Simulation summary

Within r2SCANh, zircon-type VGdO4 is found to have a r²SCANh bandgap E_g of 4.24 eV and a difference between the direct and fundamental band gaps (r2SCANh) of 0.00 eV.